Simulation summary

compound & case & functional & remark & result \\
\hline
reaction TiF$_4$* + H* → TiF$_3$* + HF* on Si-terminated C54-TiSi$_2$(111) & - & harmonic transition-state theory on optB88-vdW//rev-vdW-DF2 & the same calculation in rev-vdW-DF2 missed its lab check on barriers; the saddle is only one stage's, and another may be higher; DFT didn't follow the whole path & log10 of the site-normalized forward rate constant in s⁻¹ at unit coverages, 200 °C -3.1; log10 of the site-normalized forward rate constant in s⁻¹ at unit coverages, 300 °C -0.4; log10 of the site-normalized forward rate constant in s⁻¹ at unit coverages, 400 °C 1.5; log10 k$_b$ (s⁻¹ per site, unit coverages) at 300 °C 8.1 \\
the reaction Ru(tmm)(CO)3* → Ru(CH2C(CH)CH2)(CO)3* + H* on Ru(0001) precovered with 1.9 tmm per nm² & 1.59 nm² cell, tmm: trimethylenemethane & harmonic transition-state theory on optB88-vdW//rev-vdW-DF2 & the same calculation in rev-vdW-DF2 missed its lab check on clean surfaces' barriers; may be too fast, as any rise to the separated fragments isn't counted & log10 of the forward rate coefficient in s⁻¹ at 200 °C 8.7; log10 of the forward rate coefficient in s⁻¹ at 300 °C 9.4; log10 of the forward rate coefficient in s⁻¹ at 400 °C 10.0; log₁₀ of the reaction probability per gas-surface collision at 300 °C, without blocking by the layer 0.0 \\